* Hf$_{2}$MnS$_{4}$ [C2/m, no. 12]: SevenNet-l3i5 (machine-learned potential) (remark: without LO-TO splitting) highest optical phonon frequency at Γ 369 cm-1
* Co$_{3}$Ni [P-6m2, no. 187], P = 8 GPa: TPSS electronic DOS in a window of about ±0.2 eV centered on the Fermi energy 0.872 states/eV per atom, average v$_{F}$ 3.247 10⁵ m/s, spin polarization P close to the Fermi level -68.40 %, highest spin magnetic moment among all atomic sites 1.712 μ_B